Formula; Symmetry; Case; Functional; Remark; Result
the aqueous cleavage of the Si-C bond of SiF3-CH3 (a cluster model of a low-k organosilicate) by F⁻; -; 4 further explicit waters, etchant at 1 mol/L, an alternative to the lowest path found, associative path; PBE0-D3(BJ)/SMD//B3LYP-D4; "this method missed its lab check; a structure keeps a stray imaginary mode"; Gibbs energy barrier at 25 °C (largest rise from the reactants or any minimum reached first) 134.3 kJ/mol
gaseous AlH(OiPr); -; name: hydrido(isopropoxo)aluminium; r2SCAN-D4//ωB97X-D3(BJ); not checked against measurements; "vertical ionization energy 7.70 eV; adiabatic ionization energy 6.83 eV; vertical electron affinity 0.67 eV; adiabatic electron affinity 1.02 eV; anion vertical detachment energy 1.35 eV"
polar orthorhombic (Pca21) Hf₀.₅Zr₀.₅O₂ with Ca on 6.25% of the cation sites and compensating vacancies on 3.12% of the O sites; -; (001) film, +2% biaxial strain, one Hf₁₅Zr₁₅Ca₂O₆₂ SQS; PBEsol; not checked against measurements; "mean static permittivity (at fixed strain) 26.3; static permittivity normal to the film (at fixed strain) 27.6; mean optical permittivity 5.16; static permittivity along the long axis a (at fixed strain) 22.7; static permittivity along b (at fixed strain) 28.7; static permittivity along the polar axis c (at fixed strain) 27.6"
Mo; Im-3m; jump of one solute Zr atom into a neighboring Mo vacancy, 2.73 Å jump with fractional vector 0.5, 0.5, 0.5; r2SCAN + a wind-force scattering model; "this method missed its lab check; its sign is often wrong in transition metals"; electron-wind coefficient K, the wind's effective charge times the resistivity (negative if pushed along the electron flow) (current along the jump) 72 μΩ cm
antipolar orthorhombic (Pbca) ZrO2 with La on 12.5% of the cation sites and compensating vacancies on 3.12% of the O sites, with the dopants filling adjacent cation planes in turn, normal to the polar phase's b axis; -; fully relaxed Zr₂₈La₄O₆₂ supercell; r²SCAN; not checked against measurements; "shortest edge of the pseudocubic cell 5.136 Å; middle edge of the pseudocubic cell 5.179 Å; longest edge of the pseudocubic cell 5.307 Å"
CF on the bare (001) surface of TiSi₂ in the C54 structure; -; 0.64 intact molecules per nm²; rev-vdW-DF2; "not checked against measurements; may include a relaxation of the slab itself; the thin slab distorts; the surface is metastable, as it has a lower form; at best metastable, as a reacted form is lower in r2SCAN+rVV10"; adsorption energy (negative if bound) -5.15 eV
CuAl2; I4/mcm; free-standing 0.48 nm diameter [001] nanowire, 6 atoms per repeat, as Al4Cu2; r²SCAN; -; "share of the bulk's bonds lost in the ideal cut (bonds of up to 3.06 Å) 42 %; share of undercoordinated atoms in the ideal cut 100 %"
wurtzite AlN with Ca on 16.7% of the cation sites and Sn on 16.7% of the cation sites; -; stress-free, one quasi-random Al32Ca8Sn8N48 cell, single domain; r2SCAN+rVV10; this method missed its lab check; "piezoelectric constant d33 8.1 pm/V; piezoelectric constant d31 -3.7 pm/V; piezoelectric constant d15 -4.8 pm/V; piezoelectric constant d33,f of a clamped film (along c) 5.24 pm/V"
gas-phase reaction Hf(NMe2)3(NEtMe) → HfH(NMe2)3 + MeN=CHMe; -; -; r2SCAN-D4//PBE0-D3(BJ); not checked against measurements; reaction enthalpy at 298 K 172.5 kJ/mol
Cu₃Al; Pmmn; interstitial Cu (Cuᵢ), true (non-split) interstitial in an open site, lowest found of this kind, a shorter than b; PBEsol + dilute-defect thermodynamics with r2SCAN vibrations; not checked against measurements; "log10 of the equilibrium concentration per lattice site at 400 °C (stoichiometric crystal) -20.0; log10 of the equilibrium concentration per lattice site at 400 °C (0.2 at.% excess Al) -20.1; log10 of the equilibrium concentration per lattice site at 400 °C (0.2 at.% excess Cu) -19.8"
solid Fe(C4H6)(CO)3 (C4H6 has SMILES C=CC=C); -; molecular crystal, space group P212121; rev-vdW-DF2; -; "density 1.705 g/cm³; shortest lattice constant 6.130 Å; middle lattice constant 10.817 Å; longest lattice constant 11.397 Å; lowest optical phonon wavenumber at Γ 25 cm-1"
amorphous InGaZnO4 (cooled at 3 K/ps); -; "Zn atom (bonded to 5 O; 3.43 Å from the defect) at an O vacancy (charge 0; the missing O was bonded to 2 In and 1 Ga; nearest metals Ga at 1.6 Å, In at 1.8 Å, In at 2.4 Å, Ga at 3.3 Å and Zn at 3.4 Å)"; LAK on r2SCAN geometries; "such values missed their lab check; a learned potential made the glass"; quadrupole coupling C_Q of ⁶⁷Zn -21.2 MHz
ZrO₂ in the tetragonal P42/nmc structure with Ca replacing 3.12% of the cations, charge-balanced by vacancies on 1.56% of the O sites; -; zero stress, one Zr₃₁CaO₆₃ special quasirandom structure (SQS); r2SCAN+rVV10; -; "density 5.982 g/cm³; effective polar phonon frequency 214 cm-1"
Ag(111) with 3.5 F/nm² on the terrace; -; etch step *AgF + *F → AgF2(g) (the Ag is an adatom, and takes F from the terrace), A = 1.15 nm² per surface cell; rev-vdW-DF2//r2SCAN+rVV10; "not checked against measurements; the open-shell product is less sure"; "reaction energy (to the separated products) 3.00 eV; desorption energy of the gaseous product 3.15 eV; desorption energy of the gaseous product (from its lowest adsorbed form found) 3.26 eV"
MgF₂(110) facet; -; ligand transfer F* + BCl3 → Cl* + BFCl2, which hands Cl to a top Mg atom (originally bonded to 5 F), A = 1.58 nm² per surface cell; r2SCAN+rVV10; the ligand ends on another atom; Cl-Mg distance in the product between the atoms that were meant to bond 3.78 Å
BN; F-43m; Mo on B's site; HSE06; -; "zero phonon line (hole capture at charge 0) 3.71 eV; relaxation energy (hole capture at charge 0) 0.46 eV; mean phonon energy (hole capture at charge 0) 117 meV; lower bound on the Huang Rhys factor (hole capture at charge 0) 3.9; classical barrier to nonradiative capture (hole capture at charge 0) 5.76 eV; emission peak if radiative (hole capture at charge 0) 3.25 eV"